Calculated properties

In₃AlN₄ (space group P4̄3m, #215), neutral O interstitial, 32 atoms per supercell, pure elements as reference
functional: DFT-PBEsol
defect formation energy: 0.49 eV

GeSi₃C₃Sn (space group P3m1, #156), neutral Si vacancy (next to 4 C), 32 atoms per supercell, pure elements as reference
functional: LAK
remark: doubtful: it includes the strain energy of another functional's geometry
defect formation energy: 3.79 eV

cubic SrTiO3 (space group Pm-3m), neutral Sr vacancy, 40-atom cell, from the pure elements
functional: DFT-PBE
defect formation energy: 8.29 eV

Ga3PAs2 (space group P3m1), neutral P-on-Ga antisite (site 3 of 6), 36-atom cell, from the pure elements
functional: DFT (LDA)
defect formation energy: 2.57 eV

niobium dioxide (NbO₂) (space group I4₁/a, #88), neutral O self-interstitial, Nb-rich limit, 24-atom supercell
functional: SevenNet-0 (machine-learned potential)
defect formation energy: 2.10 eV

Ga₂Y (space group P6/mmm, #191), neutral Y vacancy, Y-rich limit, 24-atom supercell
functional: DFT-r2SCAN
remark: doubtful: it includes the strain energy of another functional's geometry
defect formation energy: 4.07 eV

NbTaAgLiO₆ (space group C2, #5), neutral Nb self-interstitial, 30 atoms per supercell, pure elements as reference
functional: DFT-PBE
defect formation energy: 1.87 eV

zinc silicon nitride (ZnSiN₂) (space group P3m1, #156), neutral Si vacancy, 36 atoms per supercell, pure elements as reference
functional: DFT-PBE
defect formation energy: 3.65 eV

InScYN₃ (space group Imm2, #44), neutral H interstitial, 30 atoms per supercell, pure elements as reference
functional: SevenNet-0 (machine-learned potential)
defect formation energy: 1.10 eV

indium monotelluride (InTe), neutral In vacancy in a sheet, Te-rich limit, 36-atom supercell
functional: DFT-PBEsol
defect formation energy: 1.42 eV

Y₂GeSiO₇ (space group Cm, #8), neutral O vacancy (site 4 of 5), 33 atoms per supercell, pure elements as reference
functional: DFT-PBEsol
defect formation energy: 4.08 eV

Bi₂Sb₂STe₅ (space group P1, #1), neutral Te vacancy (site 5 of 5), 30 atoms per supercell, pure elements as reference
functional: r2SCAN+rVV10
remark: doubtful: it includes the strain energy of another functional's geometry
defect formation energy: 1.33 eV

CdNiLu₄ (space group F4̄3m, #216), neutral Lu vacancy (next to 3 Ni), 24 atoms per supercell, pure elements as reference
functional: SevenNet-l3i5+D3(BJ) (machine-learned potential)
defect formation energy: 2.02 eV

rutile iridium oxide, neutral Ir vacancy, O-rich limit, 24-atom supercell
functional: DFT-PBEsol
defect formation energy: 0.43 eV

MgAgY (space group P31m, #157), neutral Y vacancy, 27 atoms per supercell, pure elements as reference
functional: r2SCAN+D3(BJ)-ATM
remark: doubtful: it includes the strain energy of another functional's geometry
defect formation energy: 0.80 eV

sinoite (disilicon dinitride oxide), neutral O vacancy, 40 atoms per supercell, pure elements as reference
functional: PBE+D3(BJ)
remark: doubtful: it includes the strain energy of another functional's geometry
defect formation energy: 5.42 eV

ε-dititanium nitride (space group P4₂/mnm, #136), neutral H interstitial, Ti-rich limit, 24-atom supercell
functional: DFT-r2SCAN
defect formation energy: -0.48 eV

SnBiSbTe4 (space group R3m), neutral Sb-on-Te antisite (next to 3 Sb and 3 Sn), 28-atom cell, from the pure elements
functional: PET-OMat-S (machine-learned potential)
remark: doubtful: it includes the strain energy of another functional's geometry
defect formation energy: 0.74 eV

MnLiKO₂ (space group C2/m, #12), neutral Li vacancy, 30 atoms per supercell, pure elements as reference
functional: DFT-r2SCAN
remark: doubtful: it includes the strain energy of another functional's geometry
defect formation energy: 1.75 eV

SiSn (space group P1, #1), neutral H interstitial, Si-rich limit, 32-atom supercell
functional: PET-MAD-S 1.6 (machine-learned potential)
defect formation energy: 1.17 eV

LaYGeO5 (space group Pc), neutral H interstitial, 32-atom cell, from the pure elements
functional: DFT-PBEsol
remark: doubtful: it includes the strain energy of another functional's geometry
defect formation energy: 1.63 eV

silicon clathrate VIII, neutral vacancy (site 4 of 4), 46 atoms per supercell, pure elements as reference
functional: DFT-PBE
defect formation energy: 3.25 eV

moncheite (platinum ditelluride), neutral Te on the Pt site, Te-rich limit, 27-atom supercell
functional: DFT-r2SCAN
remark: doubtful
defect formation energy: 0.98 eV

Ti2Ta2NbVC6 (space group Amm2), neutral C vacancy (site 5 of 6), 24-atom cell, from the pure elements
functional: MS2
remark: doubtful: it includes the strain energy of another functional's geometry
defect formation energy: 0.57 eV